Computed values

crystal & system & theory & remark & in-plane surface stress τ in the direction of the 5.13 Å cell vector (positive in tension) [N/m] & in-plane surface stress normal to the 5.13 Å lattice vector (positive = tensile) [N/m] & magnitude of the surface shear stress along the 5.13 Å cell edge [N/m] \\
\hline
m-ZrO2 (010) slab in vacuum (P21/c, 6 cation layers) & after adsorption of 2 NH3 per 27 Å² on each of the two surfaces & r2SCAN+rVV10 & not checked against measurements & -1.01 & 0.24 & 0.10 \\